DFT results

YNbP [Pnma] by r²SCAN -> solar-weighted absorptance of a planar surface 50 %, −ε1/ε2 at 633 nm 0.00, reflectivity at 633 nm 50 %, variation of reflectance R with polarisation at 633 nm 2 points, second-largest principal plasma energy ħω_p as a fraction of the largest 0.84
ScPtSi [Pnma] by r²SCAN -> solar-weighted absorptance of a planar surface 48 %, −ε1/ε2 at 633 nm 0.00, reflectivity at 633 nm 48 %